First-principles data

We ran r²SCAN with a full core hole on an O atom (neighbours Ga at 1.85 Å (which has 4 O), Zn at 1.87 Å (3 O), In at 2.27 Å (6 O), In at 2.39 Å (6 O); 3.02 Å from the defect) at an O vacancy (charge 0; the missing O was bonded to 2 Ga and 1 Zn; nearest metals Ga at 1.6 Å, Ga at 1.6 Å, Zn at 2.0 Å, Zn at 3.8 Å and In at 3.8 Å) in amorphous InGaZnO₄ (a-InGaZnO₄) (1 eV smearing, energy calibration from the experimental ZnO peak position) (remark: such values missed their lab check; a learned potential made the glass) and found that its oxygen K-edge XAS onset (0.25 Mb cross-section threshold) is 531.98 eV, its center of mass of the O K-edge XAS spectrum between 528 and 548 eV is 538.67 eV, its O K-edge XAS peak position (1st of 5 peaks) is 535.9 eV, its O K-edge absorption peak energy (2nd of 5 peaks) is 538.1 eV, its energy of the 3rd of 5 peaks in the O K-edge XAS spectrum is 540.2 eV and its energy of the 4th of 5 peaks in the oxygen K-edge X-ray absorption spectrum is 544.7 eV.